Os1 S1 Sb1 in P21/c, monoclinic | r2SCAN | hole mass (along b) 0.63 m_e | hole mass (at 9° from a) 0.94 m_e | hole mass (at 9° from the normal to the ab plane) 1.7 m_e
Cs2SrMnBr6 in P-3m1 | r2SCAN+U+rVV10 | hole mass (in the ab plane) 1.4 m_e
Br6 Cs2 Fe1 Sn1 in Immm, orthorhombic | r2SCAN+U+rVV10 | hole mass (along b) 1.0 m_e | hole mass (along a) 1.0 m_e | hole mass (along c) 1.1 m_e
Cs1 P1 S4 Sr1 in P21/m, monoclinic | r2SCAN+rVV10 | hole mass (along b) 0.56 m_e | hole mass (along a) 4.5 m_e
Tl2Np2O7 in C2/m | r2SCAN | hole mass (along b) 7.9 m_e
Ca2MnNbO6 in P21/c | r2SCAN+U | hole mass (along b) 0.58 m_e | hole mass (along a) 0.64 m_e
Br7 Ge2 Na2 Rb1 in Imm2, orthorhombic | r2SCAN+rVV10 | hole mass (along a) 0.13 m_e | hole mass (along c) 0.36 m_e
C14H4S12 in P-1, triclinic | r2SCAN+rVV10 | hole mass (at 7° from a) 0.92 m_e | hole mass (at 7° from the normal to the ab plane) 4.1 m_e | hole mass (at 13° from b) 11 m_e
Cs1 Ge1 I6 V1 in C2, monoclinic | r2SCAN+U+rVV10 | hole mass (at 2° from a) 1.1 m_e | hole mass (along b) 1.8 m_e | hole mass (at 2° from the normal to the ab plane) 9.1 m_e
Cl6 Cu2 Hg1 K2 in C2/m, monoclinic | r2SCAN+rVV10 | hole mass (along b) 1.1 m_e | hole mass (at 13° from [10−1]) 3.2 m_e | hole mass (at 21° from [101]) 12 m_e
Mn3Pa2O8 in C2/m | r2SCAN+U | hole mass (at 25° from [101]) 8.2 m_e | hole mass (at 18° from [10−1]) 11 m_e | hole mass (along b) 12 m_e
O8 Si1 Zr3 in I-42m, tetragonal | r2SCAN | hole mass (in the ab plane) 3.0 m_e | hole mass (along c) 2.5 m_e
Bi1 Ca2 Na3 Sb2 Yb1 in Amm2, orthorhombic | r2SCAN+rVV10 | hole mass (along a) 24 m_e
Ag2In2TeSe3 in C2 | r2SCAN+rVV10 | hole mass (at 3° from the normal to the bc plane) 0.32 m_e | hole mass (along b) 0.65 m_e | hole mass (at 3° from c) 0.72 m_e
C6H8ClNO2 in P-1, triclinic | r2SCAN+rVV10 | hole mass (at 22° from [110]) 1.4 m_e | hole mass (at 19° from [1−10]) 2.7 m_e | hole mass (at 3° from the normal to the ab plane) 12 m_e
ordered Ba0.8Ca0.2Cl2 in R-3m, rhombohedral | r2SCAN+rVV10 | hole mass (in the ab plane) 4.3 m_e
Mn1 Pa2 S6 Tl2 in C2/m, monoclinic | r2SCAN+rVV10 | hole mass (along b) 5.1 m_e | hole mass (at 7° from a) 5.9 m_e
Cl1 Hg1 I2 in P1, triclinic | r2SCAN+rVV10 | hole mass (at 19° from [1−10]) 1.5 m_e | hole mass (at 9° from [101]) 2.0 m_e | hole mass (at 21° from [11−1]) 15 m_e
Bi1 Eu2 K2 Sb1 in P4mm, tetragonal | r2SCAN+rVV10 | hole mass (in the ab plane) 36 m_e
ordered CeBr0.5Cl2.5 in Pm, monoclinic | r2SCAN+U | hole mass (along b) 13 m_e
GeBr3Cl in Pmn21 | r2SCAN+rVV10 | hole mass (along c) 1.7 m_e | hole mass (along a) 3.0 m_e | hole mass (along b) 7.4 m_e
ordered Rb0.5Li0.5GaCl4 in R-3, rhombohedral | r2SCAN+rVV10 | hole mass (in the ab plane) 9.1 m_e | hole mass (along c) 14 m_e
O6 Os1 Sr1 Te1 in P312, trigonal | r2SCAN | hole mass (in the ab plane) 1.4 m_e
As3 Mg2 Sr2 in C2/m, monoclinic | r2SCAN+rVV10 | hole mass (along b) 0.25 m_e | hole mass (at 15° from the normal to the ab plane) 1.1 m_e | hole mass (at 15° from a) 3.9 m_e
Na1 Te3 in P-3c1, trigonal | r2SCAN+rVV10 | hole mass (in the ab plane) 0.86 m_e | hole mass (along c) 0.63 m_e
O1 Rb2 S2 Zn2 in C2/m, monoclinic | r2SCAN | hole mass (along b) 0.52 m_e | hole mass (at 11° from a) 4.5 m_e | hole mass (at 11° from the normal to the ab plane) 6.4 m_e
Ni7 O21 Sr9 in R-3c, rhombohedral | r2SCAN+U | hole mass (along c) 32 m_e
Br4 Cl2 Cs2 Hf1 in C2/m, monoclinic | r2SCAN+rVV10 | hole mass (along b) 1.0 m_e | hole mass (along c) 4.6 m_e
Ba2IrO5 in Pnma | r2SCAN | hole mass (along b) 1.7 m_e | hole mass (along a) 10 m_e
Ba5 Bi5 O13 in C2, monoclinic | r2SCAN | hole mass (at 8° from c) 0.31 m_e | hole mass (along b) 0.75 m_e | hole mass (at 8° from the normal to the bc plane) 0.96 m_e
Au1 La1 Sn1 Te3 in Cmcm, orthorhombic | r2SCAN+rVV10 | hole mass (along a) 0.18 m_e | hole mass (along b) 0.50 m_e | hole mass (along c) 1.4 m_e
Cs1 F8 K2 Pa1 in I-4m2, tetragonal | r2SCAN | hole mass (in the ab plane) 14 m_e